DFT results

| Formula | Case | Theory | Remark | E_rel (refs. bulk R-3c α phase and free H2O, 0 K) [meV per cation] | Energy of the crystal that it was cut from relative to the bulk α (corundum, R-3c) phase [meV per cation] |
|---|---|---|---|---|---|
| theta-Al2O3 (100) slab model (space group C2/m, 6 cation layers, no substrate) | hkl for a 11.8 × 2.9 × 5.6 Å cell, 2×1 in-plane cell, +1 H2O per face per 33 Å² | LDA on r2SCAN+rVV10 geometries | not checked against measurements | 202.1 | 127.8 |